DFT results

## antifluorite magnesium silicide, Mg_Si⁰ center, 48-atom supercell, Si-rich conditions
SevenNet-0 (machine-learned potential) results
E_form: 1.75 eV

## Ba₂Sr₇ [P3̄1m, no. 162], Ba_Sr⁰ center (next to 6 Ba and 6 Sr), 27-atom supercell, Ba-rich conditions
SevenNet-l3i5+D3(BJ) (machine-learned potential) results
E_form: -0.01 eV

## PbZnS₂ [P3m1, no. 156], Vac_Pb⁰ center (4-fold site), relative to the pure elements, supercell of 32 atoms
r2SCAN+rVV10 results
E_form: 2.47 eV

## SnPt₂S₂Se₄ [P3m1, no. 156], S_Pt⁰ center (next to 6 Se), relative to the pure elements, supercell of 36 atoms
r2SCAN+D3(BJ)-ATM results
remark: doubtful: it includes the strain energy of another functional's geometry
E_form: 2.37 eV

## Ni₆AuZn₅ [P2/m, no. 10], Vac_Zn⁰ center (next to 8 Ni and 4 Zn), relative to the pure elements, supercell of 24 atoms
HSE06 results
remark: doubtful: it includes the strain energy of another functional's geometry
E_form: 2.35 eV

## BaLaBi [I4/mmm, no. 139], La_Ba⁰ center, relative to the pure elements, supercell of 30 atoms
HSE06 results
remark: doubtful: it includes the strain energy of another functional's geometry
E_form: 0.52 eV

## CoPtZn2 [P4/mmm], neutral Zn-on-Co antisite, 32-atom cell, from the pure elements
PBEsol results
E_form: -0.55 eV

## Ti₁₀NiSnSb₄ [C2, no. 5], Ni_Ti⁰ center (15-fold site), relative to the pure elements, supercell of 32 atoms
HSE06 results
remark: doubtful: it includes the strain energy of another functional's geometry
E_form: 1.11 eV